{"formula": "half-Heusler LiInSn", "sg": "F-43m", "case": "germanium-on-indium substitution, substitution level 1/8", "xc": "DFT-PBEsol", "density of states within about 0.4 eV of the Fermi level [states/eV per atom]": 0.198}
{"formula": "orthorhombic perovskite strontium hafnate(001) surface", "sg": "Pnma", "case": "slab thickness = 5.7 Å", "xc": "DFT-PBE", "ionization energy [eV]": 5.21}
{"formula": "orthorhombic Si4 Ta1 W1(010) surface", "sg": "Cmmm", "case": "slab thickness = 8.0 Å", "xc": "DFT-PBEsol", "density of states within about 0.2 eV of the Fermi level [states/eV per atom]": 0.379}
{"formula": "monoclinic Cl8 Hf1 Ti1", "sg": "P2", "xc": "PET-OMat-S+D3(BJ) (machine-learned potential)", "bulk modulus [GPa]": 12}
{"formula": "rhombohedral Co3 Fe3 Li1 Si4", "sg": "R3m", "xc": "DFT-PBE", "density [g/cm³]": 6.032, "mean distance to the nearest neighbour [Å]": 2.353, "lattice constant a [Å]": 4.877, "lattice constant c [Å]": 18.58, "mean distance from Si to its 6 nearest neighbours [Å]": 2.390}
{"formula": "rhombohedral In2 P1 Sb1(11-20) surface", "sg": "R3m", "case": "slab thickness = 8.8 Å", "xc": "DFT-PBEsol", "computed band gap [eV]": 0.91}
{"formula": "cinnabar mercuric telluride(10-10) surface", "case": "slab thickness = 15.1 Å", "xc": "DFT-PBE", "electron affinity [eV]": 4.28, "experiment": "HgTe (F-43m): electron affinity 5.5 eV"}
{"formula": "Mo", "sg": "Im-3m", "case": "(111) surface, 5.4 Å film", "xc": "spline MEAM (force field)", "surface energy [J/m2]": 3.18, "experiment": "Mo (Im-3m): mean surface energy 1.96 J/m² (solid-vapor, at the melting point)"}
{"formula": "Be1 Fe1 Ni1 Si1", "case": "(110) thin film, thickness ~8 Å, Mg replacing the outermost Be atoms", "xc": "DFT-PBEsol", "remark": "doubtful", "net magnetic moment [μB/atom]": 0.11}
{"formula": "alumotantite (aluminium tantalate)", "case": "(010)-oriented surface, slab thickness = 5.6 Å", "xc": "DFT-PBEsol", "mean distance to the nearest neighbour [Å]": 1.803, "distance between the film's outermost nuclei [Å]": 4.397, "shortest distance between two atoms [Å]": 1.767}
{"formula": "wurtzite InSb", "sg": "P63mc", "case": "(10-10) surface, 11.9 Å film", "xc": "DFT (LDA)", "computed band gap [eV]": 0.49, "experiment": "bulk InSb (sphalerite, F-43m): band gap 0.18 eV (at Γ)"}
{"formula": "monoclinic Mo3 Pt1 Se4 Te4", "sg": "Pm", "xc": "DFT-PBE", "density of states within about 0.4 eV of the Fermi level [states/eV per atom]": 0.359}